First-principles data

Calculations on a shorted FeCAP made of (111)-oriented Pca21 HfO2 and (0001)-oriented, nitrogen-terminated WN electrodes (6 cation planes thick, NiAs-type WN strained to fit the film, abrupt single-domain model, polarization counted from cubic fluorite) with PBEsol with a finer k-mesh on r²SCAN+rVV10 geometries (remark: the same calculation in HSE06 missed its lab check; the electrode is strained by up to 5.0%; an electrode reconstructed) yield an electron barrier (interface that the polarization points away from) of 1.76 eV, an electron barrier (interface that the polarization points toward) of 2.58 eV, a hole barrier (interface that the polarization points away from) of 2.60 eV and a hole barrier (interface that the polarization points toward) of 1.78 eV.

Calculations on La/W co-substituted Hf0.5Zr0.5O2 (monoclinic, P21/c) with cation fractions of 12.5% and 6.25%, respectively (stress-free, one quasi-random Hf13Zr13La4W2O64 cell) with LDA (remark: the monoclinic phase is strongly distorted; linear only in small fields) yield a mean static permittivity (at fixed strain) of 25.5, a lowest principal static permittivity (at fixed strain) of 19.2, a middle principal static permittivity (at fixed strain) of 26.7 and a highest principal static permittivity (at fixed strain) of 30.7.

Calculations on the reaction Hf(C2H5)4* → Hf vacancy + Hf(C2H5)4(g) at a top Hf atom (originally bonded to 6 F) on HfF4(100) (1.52 nm² cell) with RPBE//r²SCAN+rVV10 (remark: not checked against measurements) yield a desorption energy of the etch product of -1.42 eV.

With r²SCAN ΔSCF on r²SCAN+rVV10 geometries, we obtain for a C atom (bonded to 2 C and 2 Co) of intact adsorbed dicobalt hexacarbonyl tert-butylacetylene on 0.25 ML O(fcc)/Ir(111)-(2×2) (coverage 0.98 per nm²) (remark: its lab check passed, but had no case like this; at best metastable, as a reacted form is lower) a core-level C 1s binding energy (from the Fermi level, calibrated to one measured line) of 283.99 eV.

With r²SCAN+rVV10, we obtain for the reaction Si-O + H2 → Si-H + H-O of one molecule with one Si-O bond in a-SiO2 (at one 1.65 Å bond picked for a low transition state, with the attacked Si bonded to 4 O, and the leaving O to 2 Si at an angle of 157° to the bond, in the product) (remark: a learned potential made the glass) a distance from the attacked Si to the leaving O of 2.97 Å, a distance from the attacked Si to the molecule's attacking H of 1.46 Å, a distance from the molecule's attacking H to the transferred H of 2.21 Å and a distance from the leaving O to the transferred H of 0.98 Å.

With r²SCAN+rVV10, we obtain for H2O2 on an initially clean TiO2(101) surface, anatase polymorph (coverage 0.86 per nm², intact) a deformation energy of the surface of 0.24 eV, a deformation energy of the adsorbate of 0.09 eV, an interaction energy of the deformed adsorbate and surface of -1.42 eV, a nonlocal dispersion term of the adsorption energy of -0.17 eV, a zero-point energy change on adsorption of 0.08 eV and a highest harmonic wavenumber of the adsorbate of 3575 cm-1.

With PBE0-D3(BJ) on r²SCAN+rVV10 geometries, we obtain for one H2O molecule in amorphous Si36O75H6 cell representing SiO2 with one OH per six silicon atoms (at one cell's bottleneck, in a ring of 7 Si and 7 O atoms, centred 2.04 Å from the nearest atom of the undisturbed glass, closest contact H to O 1.97 Å) (remark: not checked against measurements; the glass is a bond-switching model) a barrier to permeation (highest point of the easiest path through the glass, relative to the free gas) of 0.20 eV and a barrier to diffusion (highest point of the easiest path through the glass, relative to the lowest site) of 0.89 eV.

Calculations on polar orthorhombic ZrO2 (space group 29) with cation-site Mg at 3.12% and compensating O vacancies on 1.56% of the O sublattice ((111) film at 0% biaxial strain, one quasi-random Zr31MgO63 cell) with r2SCAN (remark: not checked against measurements) yield a lattice constant a of 5.280 Å, a lattice constant b of 5.075 Å and a lattice constant c of 5.105 Å.

Calculations on Hf(NH)Cl adsorbed on Hf/N-terminated HfN(100) with rev-vdW-DF2 yield a net Bader charge on the adsorbate of -0.61 e, a work function change on adsorption (one adsorbate per 1.03 nm²) of 0.48 eV and a highest harmonic wavenumber of the adsorbate of 3445 cm-1.

With ωB97M-V//ωB97X-D3(BJ), we obtain for the gas-phase dissociation IrMe(CO)⁻ → IrMe⁻ + CO (remark: not checked against measurements; includes a large, rough spin-orbit shift) a dissociation energy at 0 K of 3.15 eV.

With r²SCAN+rVV10, we obtain for a single adatom of Mn on a one-layer-thick WSe2 sheet (unreacted with the surface) (remark: this method missed its lab check) a binding energy against the free atom (positive if bound) of 0.53 eV.

With HSE06//r²SCAN+rVV10, we obtain for initially bare monoclinic HfO2(-111), after replacing 6.9 O per nm² by 2 F each (1.31 nm² cell) a highest occupied level of the slab (relative to vacuum) of -10.33 eV and a lowest unoccupied level of the slab (relative to vacuum) of -4.69 eV.